First-principles data

BrI4Ta [I4] was studied in r²SCAN+D4, where its E_latt equals 72.6 kJ mol⁻¹ and its non-dispersion-corrected lattice energy equals 27.1 kJ mol⁻¹.